orthorhombic Al2InP2As (space group Imm2), at the lattice parameters of GaAl2P2As
functional: DFT (PBEsol)
remark: doubtful
average high-frequency dielectric constant: 9.412
n_avg (long-wavelength limit, mean over directions): 3.068

eta2-AlCu (space group C2/m), +1.6% uniaxial strain along [100]
functional: DFT (PBEsol)
lattice parameter along the a axis: 12.16 Å
unit-cell edge length b: 4.062 Å
c lattice constant: 6.876 Å
volumetric mass density: 5.435 g/cm³
mean nearest-neighbor separation: 2.455 Å
min. Cu–1NN distance: 2.398 Å
observed: unstrained AlCu (η, C2/m): density = 5.31 g/cm³

tetragonal Lu2MgO4 (space group I4/mmm)
functional: DFT (PBE)
electron effective mass m*: 0.34 m_0

WSSe, sheet
functional: PET-OMAD-S (machine-learned potential)
wavenumber of the lowest-lying optical phonon at the Brillouin zone centre (negative if imaginary): 195.5 cm-1